Simulation summary

Nb_6 on clean GaN(10-10), lowest-lying isomer found, unreacted with the support by HSE06+D3(BJ)//r2SCAN+rVV10 (remark: the same calculation in r2SCAN+rVV10 missed its lab check; a larger cell may hold a lower, longer shape; rests on an intact structure that is metastable against reacting with the surface; the program warned about an electronic state; the flat form isn't level) → Eb/n relative to isolated gas-phase atoms (positive = bound) 5.34 eV, fragmentation energy into adsorbed clusters of 4 and 2 atoms 1.49 eV
Mo_2 on clean Si(100)-p(2×2) with buckled dimers, lowest-lying isomer found, unreacted with the support by HSE06+D3(BJ)//r2SCAN+rVV10 (remark: the same calculation in r2SCAN+rVV10 missed its lab check; may include a change of the surface itself; rests on an intact structure that is metastable against reacting with the surface) → Eb/n relative to isolated gas-phase atoms (positive = bound) 4.45 eV
Sn_6 on clean TiC(100), lowest-lying isomer found, unreacted with the support by DFT-PBEsol (remark: the same calculation in r2SCAN+rVV10 missed its lab check; a larger cell may hold a lower, longer shape; the program warned about an electronic state) → Eb/n relative to isolated gas-phase atoms (positive = bound) 3.98 eV
cluster of 4 Mo atoms on the bare monoclinic ZrO2(-111) surface, lowest-lying isomer found, unreacted with the support by HSE06+D3(BJ)//r2SCAN+rVV10 (remark: the same calculation in r2SCAN+rVV10 missed its lab check; the program warned about an electronic state) → Eb/n relative to isolated gas-phase atoms (positive = bound) 3.39 eV, fragmentation energy into adsorbed clusters of 2 and 2 atoms 2.93 eV
a 5-atom Nb cluster on monolayer WS2, lowest form found, unreacted with the surface by rev-vdW-DF2 (remark: the same calculation in r2SCAN+rVV10 missed its lab check; the program warned about an electronic state) → Eb/n relative to isolated gas-phase atoms (positive = bound) 4.93 eV
a 5-atom Nb cluster on α-cristobalite SiO2(101) with 4.9 single silanols per nm², lowest form found, unreacted with the surface by rev-vdW-DF2 (remark: the same calculation in r2SCAN+rVV10 missed its lab check; may include a change of the surface itself; rests on an intact structure that is metastable against reacting with the surface; the program warned about an electronic state) → Eb/n relative to isolated gas-phase atoms (positive = bound) 4.61 eV
Nb ad-cluster of 4 atoms on Ta(110), lowest-lying isomer found, unreacted with the support by DFT-PBEsol (remark: the same calculation in r2SCAN+rVV10 missed its lab check; the program warned about an electronic state) → Eb/n relative to isolated gas-phase atoms (positive = bound) 7.19 eV
a 6-atom Pt cluster on bare RuAl(110), lowest form found, unreacted with the surface by DFT-PBEsol (remark: the same calculation in r2SCAN+rVV10 missed its lab check; a larger cell may hold a lower, longer shape; the program warned about an electronic state) → Eb/n relative to isolated gas-phase atoms (positive = bound) 6.38 eV
Ni_2 cluster on monolayer MoTe2, lowest-lying isomer found, unreacted with the support by rev-vdW-DF2 (remark: the same calculation in r2SCAN+rVV10 missed its lab check; an atom lies within the surface; rests on an intact structure that is metastable against reacting with the surface; the program warned about an electronic state) → Eb/n relative to isolated gas-phase atoms (positive = bound) 3.65 eV
a 6-atom Sn cluster on β-Si3N4(10-10) with 4.5 NH2 and 4.5 NH per nm², lowest form found, unreacted with the surface by HSE06+D3(BJ)//r2SCAN+rVV10 (remark: the same calculation in r2SCAN+rVV10 missed its lab check) → Eb/n relative to isolated gas-phase atoms (positive = bound) 2.91 eV, fragmentation energy into adsorbed clusters of 4 and 2 atoms 2.30 eV